According to DFT (r2SCAN), rhombohedral InScTe3 (space group R3m) has a magnetization M of 0.00 μ_B/atom.
At the r2SCAN+rVV10 level, tetragonal Cd4SSe2Te (space group I-42m) shows a magnetization M of 0.00 μ_B/atom.
At the DFT (r2SCAN) level, a CGaTi2 MAX phase(20-21) slab (space group P63/mmc) shows a surface energy per unit area of 2.13 J/m².
At the DFT (r2SCAN) level, monoclinic As3Mn4 (space group C2/m) shows a modulus of rigidity (G) of 38 GPa and a Young's modulus of 95 GPa.
According to DFT (r2SCAN), a cubic Fe3In3Sn4(111) slab (space group Im-3m) has a work function φ of 4.17 eV.
According to r2SCAN+U, AlV3O9 (space group C2/c) has a magnetization M of 0.00 μ_B/atom.
At the hybrid DFT (HSE06) level, cubic K2O3Sn2 (space group I213) shows a theoretical VBM–CBM gap of 1.86 eV.
According to DFT (r2SCAN), a tetragonal As2F2GaLiSr2(112) slab (space group P-4m2) has a surface energy per unit area of 0.72 J/m².